| Formula | Space group | Theory | Calculated energy gap [eV] |
|---|---|---|---|
| Pb₂ZnSn₃Se₆ | C2/m, #12 | r2SCAN0 | 1.42 |